Computed values

| crystal | space group | case | theory | remark | result |
|---|---|---|---|---|---|
| tetragonal AsBaNi2Sb | I4mm, tetragonal | - | DFT-HSE06 | - | lowest optical phonon at the zone centre (negative if imaginary) -62.65 cm⁻¹ |
| orthorhombic AlIn3P2Sb2 | Cmm2, orthorhombic | - | PET-OMAD-S (machine-learned potential) | - | volume 28 Å³ per atom |
| tetragonal hafnium thorium iodide HfThI8 | I-4m2, tetragonal | - | DFT-PBEsol | - | elastic constant C13 15.14 GPa; elastic constant C33 38.75 GPa; elastic constant C44 13.47 GPa; Poisson's ratio (Hill average) 0.266; longitudinal speed of sound in a polycrystal 2.928 km/s; transverse speed of sound in a polycrystal 1.654 km/s |
| tetragonal intermetallic TaNi2Cu | I-4m2, tetragonal | - | EAM (force field) | - | shear modulus (Hill average) 73.86 GPa; Young's modulus (Hill average) 197.1 GPa; elastic constant C11 285.4 GPa; elastic constant C12 209.4 GPa; elastic constant C13 154.3 GPa; elastic constant C33 219.2 GPa |
| CsKCd2SPo2 | Cm | - | DFT-PBEsol | doubtful | static dielectric constant 13 |
| tetragonal scandium zirconium nitride ScZrN2 | P4/mmm, tetragonal | [110] axis strained uniaxially by -1% | PET-OMAD-S (machine-learned potential) | - | volume 11 Å³ per atom |
| rhombohedral intermetallic Sr2PtAl | R3m, rhombohedral | - | PET-OMat-S (machine-learned potential) | - | formation energy -0.7 eV per atom |
| Au3Al | Immm | - | DFT-HSE06 | - | calculated band gap 0.0 eV |
| orthorhombic BrI3PbRb2 | Immm, orthorhombic | - | DFT (LDA) | doubtful: it includes the strain energy of another functional's geometry | formation energy -1.4 eV per atom |
| Y2CrN | C2/m | - | DFT-r2SCAN | - | volume 20 Å³ per atom |
| trigonal rubidium scandium tin bromide RbScSnBr6 | P312, trigonal | - | DFT (LDA) | - | calculated band gap 2.5 eV |
| tetragonal intermetallic MgSc3Ag2 | P4/mmm, tetragonal | - | DFT-r2SCAN | - | volume 21 Å³ per atom |